DFT results

* NaCl-type sodium bromide, P = 6 GPa: GGA-PBE static dielectric constant κ 5.0; vs measured: NaBr (Fm-3m) at ambient pressure: static permittivity 5.99 (bulk)
* SnGeSi$_2$O$_8$ (Immm, orthorhombic): GGA-PBEsol static dielectric constant κ 14.2
* NaCl-type rubidium bromide: GGA-PBE static dielectric constant κ 5.7; vs measured: static permittivity 4.83 (300 K)
* cadmium mercury zinc sulfide (CdHgZn$_2$S$_4$) (P3m1, trigonal): GGA-PBE (remark: doubtful) static dielectric constant κ 12.8